First-principles data

DFT-r2SCAN predicts that Ti2RhIr5 [Amm2, no. 38] has a resistivity times mean free path along worst axis of 11.2 ×10⁻¹⁶ Ω m².

r²SCAN+rVV10 gives La6As3P2O [C2/m] a resistivity times mean free path along worst axis of 46.7 ×10⁻¹⁶ Ω m².

DFT-r2SCAN gives BaSn2Ge2 [I4/mmm, no. 139] a resistivity times mean free path along worst axis of 33.2 ×10⁻¹⁶ Ω m².

DFT-r2SCAN gives CrPd6Cu [P4/mmm, no. 123] a resistivity times mean free path along worst axis of 12.0 ×10⁻¹⁶ Ω m².

DFT-r2SCAN predicts that La6Ge3N2 [I4/mmm, no. 139] has a resistivity times mean free path along worst axis of 375 ×10⁻¹⁶ Ω m².

DFT-r2SCAN gives HoCoIn5 [P4/mmm, no. 123] a resistivity times mean free path along worst axis of 28.8 ×10⁻¹⁶ Ω m².

DFT-r2SCAN gives Gd2Tl [P6_3/mmc, no. 194] a resistivity times mean free path along worst axis of 34.9 ×10⁻¹⁶ Ω m².

DFT-r2SCAN gives Zr2NbRh5 [Pbam, no. 55] a resistivity times mean free path along worst axis of 25.7 ×10⁻¹⁶ Ω m².

DFT-r2SCAN gives La3PtAl3Ge2 [P-62m, no. 189] a resistivity times mean free path along worst axis of 25.5 ×10⁻¹⁶ Ω m².

DFT-r2SCAN predicts that Ba4CuAu [P21/c] has a resistivity times mean free path along worst axis of 49.2 ×10⁻¹⁶ Ω m².

DFT-r2SCAN gives Sr2CuAl7 [P-4m2, no. 115] a resistivity times mean free path along worst axis of 71.7 ×10⁻¹⁶ Ω m².

DFT-r2SCAN predicts that Sc3Pd4Al [I4/mmm, no. 139] has a resistivity times mean free path along worst axis of 11.6 ×10⁻¹⁶ Ω m².

DFT-r2SCAN gives LaMg11Al [C2/m, no. 12] a resistivity times mean free path along worst axis of 25.8 ×10⁻¹⁶ Ω m².

DFT-r2SCAN gives Zr4In2CP [P-3m1, no. 164] a resistivity times mean free path along worst axis of 51.5 ×10⁻¹⁶ Ω m².

DFT-r2SCAN predicts that HfAu2 [I4/mmm, no. 139] has a resistivity times mean free path along worst axis of 31.8 ×10⁻¹⁶ Ω m² and a spin polarisation of current of -17 %.

DFT-r2SCAN gives SrCoSn3 [I4mm, no. 107] a resistivity times mean free path along worst axis of 26.1 ×10⁻¹⁶ Ω m².

DFT-r2SCAN gives ZnIn4Ga [I422] a resistivity times mean free path along worst axis of 9.26 ×10⁻¹⁶ Ω m².

DFT-r2SCAN predicts that Ag2Sb3S6 [C2/m, no. 12] has a resistivity times mean free path along worst axis of 32.8 ×10⁻¹⁶ Ω m².

DFT-r2SCAN gives Au7GaAl2 [C2/c, no. 15] a resistivity times mean free path along worst axis of 19.0 ×10⁻¹⁶ Ω m².

DFT-r2SCAN gives Sc2Ti4In3C3 [C2/c, no. 15] a resistivity times mean free path along worst axis of 94.9 ×10⁻¹⁶ Ω m².

DFT-r2SCAN gives Zr2PTe [P6_3/mmc, no. 194] a resistivity times mean free path along worst axis of 34.1 ×10⁻¹⁶ Ω m².

DFT-r2SCAN gives Fe4CoPt3 [I4/mmm, no. 139] a resistivity times mean free path along worst axis of 13.6 ×10⁻¹⁶ Ω m² and a spin polarisation of current of 50 %.

DFT-r2SCAN predicts that Zr3NbSb [C2/m, no. 12] has a resistivity times mean free path along worst axis of 28.7 ×10⁻¹⁶ Ω m².

DFT-r2SCAN predicts that SmNi4Sn2 [I4/mcm] has a resistivity times mean free path along worst axis of 17.4 ×10⁻¹⁶ Ω m².

DFT-r2SCAN gives Sr2MgPt [Cmcm, no. 63] a resistivity times mean free path along worst axis of 26.4 ×10⁻¹⁶ Ω m².

DFT-r2SCAN gives Rh5IrPt2 [I4/mmm, no. 139] a resistivity times mean free path along worst axis of 6.05 ×10⁻¹⁶ Ω m².

DFT-r2SCAN gives Ti2Pt2Cu [P4/mbm] a resistivity times mean free path along worst axis of 20.6 ×10⁻¹⁶ Ω m².

r²SCAN+rVV10 predicts that Y8SnGe3Te4 [R-3m] has a resistivity times mean free path along worst axis of 124 ×10⁻¹⁶ Ω m².

DFT-r2SCAN gives Ba3Zn3Al [C2/m, no. 12] a resistivity times mean free path along worst axis of 66.6 ×10⁻¹⁶ Ω m².

DFT-r2SCAN predicts that MnCoNi2 [P4/mmm] has a resistivity times mean free path along worst axis of 8.71 ×10⁻¹⁶ Ω m² and a spin polarisation of current of 49 %.

DFT-r2SCAN predicts that LaPt2Au10 [Fmmm, no. 69] has a resistivity times mean free path along worst axis of 25.7 ×10⁻¹⁶ Ω m².

DFT-r2SCAN predicts that YPdAs [P6_3mc, no. 186] has a resistivity times mean free path along worst axis of 233 ×10⁻¹⁶ Ω m².